Computed values

Compound	Case	Theory	Remark	O K-edge onset energy (σ = 0.25 Mb) [eV]	O K-edge XAS centroid (528–548 eV) [eV]	Oxygen K-edge absorption peak energy (1st of 2 peaks) [eV]	hν at the 2nd of 2 O K-edge absorption maxima [eV]
amorphous InGaZnO4 of low density (5.24 g/cm³)	O atom (neighbours Ga at 1.81 Å (which has 4 O), Zn at 1.86 Å (4 O), In at 2.07 Å (6 O)), defect-free, quenched sample 1, 1 eV broadening, energy scale calibrated to ZnO's measured peak	LAK with a full core hole on r2SCAN geometries	such values missed their lab check; a learned potential made the glass	532.26	538.53	534.4	539.5